Simulation summary

Formula, Space group, System, Functional, Remark, Result
gas-phase ligand-exchange reaction HfF4 + BCl3 → HfClF3 + BCl2F, -, -, PBE0-D3(BJ)//ωB97X-D3(BJ), not checked against measurements, "transition-state enthalpy at 298 K (relative to the separated reactants, singlet path, step 2 of 2) -39.6 kJ/mol"
(101) surface of α-cristobalite SiO2 with a single-silanol density of 4.9 nm⁻², -, "surface O atom (bonded to H and Si, and to Cu of the adsorbate; level with the adsorbate-free surface's top heavy atom) beside the adsorbed product of the step O-H* + Cu(dmap)2 → O-Cu(dmap)* + Hdmap (dmap = 1-dimethylamino-2-propoxo), adsorbed at a surface density of 0.61 × 10¹⁴ per cm²", PBEsol ΔSCF on r²SCAN+rVV10 geometries, "its lab check passed, but had no case like this; the product may have lower forms", "core-level O 1s binding energy (from the vacuum level of the adsorbate-free surface, calibrated to one measured line) 538.79 eV; core-level O 1s binding-energy shift (relative to the substrate's own line) 0.84 eV"
amorphous indium gallium oxide with an atomic In:Ga ratio of 1:5, -, "O atom (bonded to 2 In and 1 Ga; 3.32 Å from the defect) at interstitial H (charge -1; as a hydroxyl; nearest metals Ga at 2.5 Å, Ga at 2.5 Å, Ga at 2.6 Å, Ga at 2.6 Å and Ga at 2.9 Å)", HSE06 on r²SCAN geometries, "such values missed their lab check; a learned potential made the glass; metals trap two of the electrons, and in HSE06 such forms are almost never as stable as charge +1; includes a lasting rearrangement of the glass", quadrupole coupling C_Q of ¹⁷O 3.94 MHz
wurtzite GaN, P63mc, "Mo on Ga's site, charge +2, spin 1/2, about Cs symmetry, nucleus: Ga with 4 N at 1.93 to 2.03 Å, 3.26 Å from the atom with the most spin, mean of 2 alike", r²SCAN on HSE06 geometries, the isotropic part lacks core polarization; in a test radical the isotropic part was over 25% off the all-electron value, isotropic ⁶⁹Ga hyperfine coupling a 69.9 MHz; axial ⁶⁹Ga hyperfine coupling b (A∥ = a + 2b) 4.96 MHz
reaction MoBr4(g) + 10/3 SiH3N(CH3)2(g) → MoSi2(s) + 4/3 SiBr3N(CH3)2(g) + 2 CH3NCH2(g) + 6 H2(g), -, -, ωB97M-V with measured sublimation enthalpies and rev-vdW-DF2's formation energy of the solid, this method missed its lab check, reaction enthalpy at 298 K -2.62 eV
4H-SiC, P63mc, "Cl on C's site next to P on Si's site, 4H polytype, charge 0, on the C site with 4 Si at 1.88 to 1.90 Å and the Si site with 4 C at 1.89 to 1.90 Å, atom: Cl with 3 Si at 2.18 to 2.61 Å and 1 P at 2.74 Å, part of the defect", HSE06 ΔSCF on r²SCAN geometries, "such values missed their lab check, which had only other elements", core-level Cl 2p binding-energy shift (relative to Cl on C's site at charge +3) -2.21 eV
amorphous oxide with a metal composition of In:Ga:Zn = 3:2:1, -, "13 O atoms (those within 4 Å of the defect) at interstitial H (charge -1; as H on metal; nearest metals Ga at 1.6 Å, Ga at 2.9 Å, In at 3.0 Å, Zn at 3.5 Å and Ga at 3.5 Å)", r2SCAN, "not checked against measurements; a learned potential made the glass; usually not the lowest form at this charge; without the cell's charged background, about 0.2 eV higher per unit of positive charge", mean initial-state O 1s binding-energy shift (relative to the same atoms without the defect) -0.10 eV
otherwise H-covered Si(110), -, "band of the antisymmetric Si-Cl stretch of Cl bonded to Si (2 modes per cell) at the reacting site after the step SiCl4(g) → SiCl3* + Cl* (at two bonded surface atoms (bare Si and bare Si)), 1.3 nm² cell", r²SCAN+rVV10, the product may have lower forms, harmonic wavenumber of the band's lowest mode 560 cm-1; harmonic wavenumber of the band's highest mode 567 cm-1
monoclinic hafnia, -, "Sr-S pair (Sr_Hf–S_O), S = 1/2 center of charge +1 and roughly C1 symmetry, on the O site coordinated by 3 Hf at 2.08 Å on average", r²SCAN on HSE06 geometries, this charge is never the stable one, net spin on all the Hf atoms 0.01 electrons; net spin on all the O atoms 0.50 electrons; net spin on all the S atoms 0.47 electrons; net spin on all the Sr atoms 0.02 electrons
Al0.25Ga0.75N grown pseudomorphically on GaN(0001), -, Ga atom (bonded to 3 N at 1.96 to 2.01 Å; 1.9 Å from the defect's centre; 1.6 Å into the Al0.25Ga0.75N from the interface at the Ga face (0001) of GaN) at an N vacancy (charge 0; spin moment 1 μB; 1.0 Å into the Al0.25Ga0.75N from the interface at the Ga face (0001) of GaN) in a stack, PBEsol ΔSCF on HSE06 geometries, atoms' shifts narrowly missed their lab check; one small model of the interface; the alloy is an ordered stand-in; the mean of any spin-split line; includes this model's interface dipole, core-level Ga 2p binding-energy shift (relative to the mean line inside the GaN without the defect) -0.11 eV
bare Mo(110), -, "gain peak (mostly the C-H stretch of CH3 bonded to Al and Mo) in the infrared difference spectrum (after less before, reacting groups only, field normal to the surface, 20 cm-1 line width) of the step AlHMe2 → AlMe2* + H*, 1.1 nm² cell", r²SCAN+rVV10, not checked against measurements; the product may have lower forms, "infrared intensity gained (per cell, as that of one line of the same height) 2.5 km/mol"
CuAu-I ordered InGaAs2, -, "Pt-for-Ga substitution, In and Ga in alternate (001) planes (the real alloy is mostly random), charge -1, atom: As with 1 Ga at 2.43 Å, 1 Pt at 2.43 Å and 2 In at 2.64 Å, 2.4 Å from the defect", r2SCAN, -, Bader charge of As (ground state) -0.41 e; change in the Bader charge of As (from the perfect crystal) 0.28 e
a 6-atom Sn cluster on monolayer MoTe2, -, "lowest form found, unreacted with the surface", HSE06+D3(BJ)//r²SCAN+rVV10, the same calculation in r2SCAN+rVV10 missed its lab check, binding energy per atom against isolated adatoms (positive if bound) 1.44 eV; binding energy per atom against free atoms (positive if bound) 2.88 eV; energy to split into adsorbed clusters of 4 and 2 atoms 1.92 eV
an extra Pt atom in amorphous W64B20N16, -, "relaxed from the largest voids, mean over sites", r2SCAN, not checked against measurements; a learned potential made the glass, solution energy (against bulk Pt) 0.28 eV
alpha-aluminum oxide, #167, "Ta-for-Al substitution, neutral defect with 2 unpaired electrons, concentration 1 × 10²⁰ cm⁻³, directionally averaged", PBEsol (partly with r²SCAN force constants) + T-matrix and Boltzmann transport, the same calculation in r2SCAN missed its lab check; leaves out scattering by the defect's spin or reorientation; may not be converged in the phonon mesh; sensitive to a small gap between the defect's levels, lattice thermal conductivity at 300 K (free paths limited by boundaries to 20 nm) 10.0 W/(m K); lattice thermal conductivity at 300 K (free paths limited by boundaries to 100 nm) 14.3 W/(m K); lattice thermal conductivity at 300 K (free paths limited by boundaries to 1000 nm) 19.2 W/(m K)
zero-bias MIM junction of FE HfO2(111) (Pca2_1) with Ru(0001) on both sides, -, "6 cation planes thick, hcp Ru strained to fit the film, abrupt single-domain model, polarization counted from cubic fluorite, with 1/2 O added and 1/2 H added for each outermost cation at its top interface, polarized away from the top interface", r²SCAN+rVV10, not checked against measurements, out-of-plane electric field in the film (negative if it opposes the polarization) -1.4 MV/cm